DFT results

compound & space group & functional & binding energy of the lowest Q = 0 exciton [eV] & optical gap (lowest bright exciton) [eV] \\
\hline
cubic Cl6CsP & F-43m, cubic & HSE06+BSE & 2.497 & 1.808 \\